r2SCAN gives a Zr substitutional on In (Zr_In) in ordered In0.25Al0.75P (P-43m) (chemically ordered alloy) a distance between Zr and its nearest neighbor P in the +1 charge state of 2.54 Å, an off-center distance of the Zr dopant, charge state +1 of 0.01 Å, a distance between Zr and its nearest neighbor P in the 0 charge state of 2.54 Å and an off-center distance of the Zr dopant, charge state 0 of 0.01 Å.